Simulation summary

GGA-PBE gives N at the O position (site 2 of 6) in ordered Hf₀.₇₅Zr₀.₂₅O₂ (#38) (1/16 substitution) a net magnetic moment of the simulation cell (spin only) of 1 μB and a maximum atom-resolved spin moment of 0.700 μB. GGA-PBEsol gives Ge at the Ga position in ordered Ga₀.₅Al₁.₅O₃ (#146) (1/4 substitution) a net magnetic moment of the simulation cell (spin only) of 0.997 μB and a maximum atom-resolved spin moment of 0.334 μB. rev-vdW-DF2 gives Br substituting for Se (next to 3 W) in WCrSe4 (P-6m2) (1 in 16) (remark: doubtful: the moment doesn't fit the electron count, so bands are partly filled on this k-mesh) a net magnetic moment of the simulation cell (spin only) of 0.598 μB and a maximum atom-resolved spin moment of 0.637 μB. r²SCAN predicts that N substituting for O (site 1 of 2) in ScCu2InO4 (C2/m) (under -0.75% of biaxial strain in the (001) plane (on the ordered crystal's own axes), 1 in 16) has a net magnetic moment of the simulation cell (spin only) of 1 μB and a maximum atom-resolved spin moment of 0.178 μB. GGA-PBEsol gives Ce at the La position in A-La₂O₃ (1/12 substitution) a net magnetic moment of the simulation cell (spin only) of 1 μB and a maximum atom-resolved spin moment of 0.777 μB. r²SCAN gives a neutral Na-site vacancy (site 3 of 4) in Na₆AuCuO₄ (#65) (supercell size: 48 atoms) a net magnetic moment of the simulation cell (spin only) of 1 μB and a maximum atom-resolved spin moment of 0.146 μB. GGA-PBE gives Fe at the Mo position in 2H-MoS₂ (+1% biaxial strain in the (0001) plane, 1/8 doping) a net magnetic moment of the simulation cell (spin only) of 2.001 μB and a maximum atom-resolved spin moment of 1.899 μB. AM05 predicts that Pb substituting for Y in YInGa2N4 (I-4) (1 in 4) (remark: doubtful) has a net magnetic moment of the simulation cell (spin only) of 0.373 μB and a maximum atom-resolved spin moment of 0.052 μB.